DFT results

[r2SCAN] CeRuSi3 in I4mm, (100) surface, 8.3 Å film: mean distance to the closest neighbouring atom = 2.482 angstrom, distance between the top and bottom atomic planes of the slab = 6.360 angstrom, shortest interatomic distance d_min = 2.291 angstrom
[r2SCAN] GeSi15 in R3, neutral Si vacancy (site 6 of 7), 32-atom cell, Si-rich: energy of formation = 2.24 eV
[r2SCAN+D3(BJ)-ATM+SOC] InGaSTe in R3m: calculated band-gap energy = 0.98 eV
[vdW-DF] Nb6WZn in I4/mmm, V_W^0, calculated in a cell of 32 atoms: electronic density of states near the Fermi level (within about 0.4 eV) = 1.046 states/eV per atom
[PET-MAD-S 1.6 (machine-learned potential)] TiNb2Mo3 in Amm2, (110) surface, 7.8 Å film: specific surface energy = 2.86 J/m²
[BEEF-vdW] Ta16V2N9 in C2/m, intermediate pair configuration (remark: doubtful: it includes the strain energy of another functional's geometry): binding energy E_b of the defect pair (negative for attraction) = -0.011 eV
[HSE06] Zn2Ge3O8 in C2/m: shortest interatomic distance d_min = 1.847 angstrom
[optPBE-vdW] Ni5CuAl4 in P4/mmm, (110) surface, 8.1 Å film (remark: doubtful: it includes the strain energy of another functional's geometry): specific surface energy = 1.60 J/m²
[LDA] Co3Ag2Cu3 in Cm, V_Co^0 (next to 2 Ag, 4 Co and 6 Cu), calculated in a cell of 24 atoms: electronic density of states near the Fermi level (within about 0.4 eV) = 1.018 states/eV per atom, spin polarization near the Fermi level = -65.87 %, total spin magnetic moment of the cell = 12.73 Bohr magnetons, largest local magnetic moment (spin contribution) = 1.596 Bohr magnetons
[MS0] Pt2SSe2Te in Pm, Sb_Te (site 2 of 2), 1 of 4 replaced: electronic density of states near the Fermi level (within about 0.4 eV) = 0.202 states/eV per atom
[PBEsol] L12 Fe3Ga, Mo_Fe, 1 of 24 replaced: a = 3.608 angstrom, average bond length at the dopant site (12 nearest neighbors) = 2.595 angstrom, per-atom volume change ΔV/V_0 = 0.817 %
[SCAN+rVV10] Sr2Bi2O2S3 in C2/m: calculated direct band gap = 1.716 eV
[HSE06] LiFePb2O6, (010) film, about 8 Å thick (on the ordered crystal's own axes), with Hf for the outermost Pb (remark: doubtful: the cells may be in different spin or electronic states, so their differences needn't come from the stated change): net magnetic moment μ = 0.20 μ_B/atom
[SG4] LaCN2F in Cmcm, Lu_La, 1 of 6 replaced: energy of substitution = 0.75 eV
[PBEsol] perovskite copper selenite in Pnma: calculated widest band gap in the vicinity of the Fermi level = 2.178 eV, calculated HOMO-LUMO energy gap ΔE_HL = 0.187 eV; vs expt.: CuSeO3 (phase not stated): band gap 3.9 eV
[TPSS] Pt4Ag2SeS5 in Cm (remark: doubtful: the gap is so narrow that the bands may be inverted): harmonic average of the effective mass of holes over crystal directions = 0.631 m_e
[PBEsol] SrNiCu2Ga4 in R-3m, Pd_Ni, 1 of 4 replaced: electronic density of states near the Fermi level (within about 0.4 eV) = 0.360 states/eV per atom
[r2SCAN] AuRhGeSeS3 in C2/m (remark: doubtful): electron effective mass m* = 0.35 m_e
[PBEsol] niobium monosulfide in P-3m1, Na_Nb, 1 of 18 replaced: energy of substitution = 0.31 eV
[r2SCAN] Sr2SnSe4 in Ama2, P_Se (4-fold site), 1 of 16 replaced: total spin magnetic moment of the cell = 1 Bohr magnetons, largest local magnetic moment (spin contribution) = 0.405 Bohr magnetons
[r2SCAN] HfTaNb(11-20) surface in P3m1, 11.7 Å slab: workfunction = 4.56 eV
[r2SCAN+SOC] PdPtAuZn in I4/mmm: electronic density of states near the Fermi level (within about 0.4 eV) = 0.354 states/eV per atom
[rev-vdW-DF2] TaWS3Se in Pm: calculated band-gap energy = 0.00 eV
[SevenNet-0 (machine-learned potential)] Hf3PtAl3Ge2(10-10) surface in P-62m, 17.6 Å slab: specific surface energy = 1.38 J/m²
[PBEsol] PbMn2Cl6(11-20) surface in P-31m, 9.7 Å slab: valence band maximum below the vacuum level = 5.77 eV
[r2SCAN+rVV10] MgNi4Ga3 in R-3m, (10-10) surface, 5.9 Å film: specific surface energy = 1.91 J/m²
[rev-vdW-DF2] Au2Zn2In(100) surface in P4/mbm, 3.9 Å slab (remark: doubtful: it includes the strain energy of another functional's geometry): specific surface energy = 0.96 J/m²
[LDA] Ru2Ir(10-10) surface in P-3m1, 9.4 Å slab: electronic density of states near the Fermi level (within about 0.2 eV) = 1.318 states/eV per atom
[PBEsol] InGa2PSb2(010) surface in Cm, 6.4 Å slab: specific surface energy = 0.56 J/m²
[PBEsol] CoAgCu(001) surface in C2/m, 13.5 Å slab: calculated band-gap energy = 0.00 eV
[HISS] NbCrTe5 in P21/m, (010) surface, 9.3 Å film (remark: doubtful): valence band maximum below the vacuum level = 5.28 eV
[PBEsol] Mn5Si in P4/mmm: lowest ω_opt(Γ) (< 0 if imaginary) = 155.1 1/cm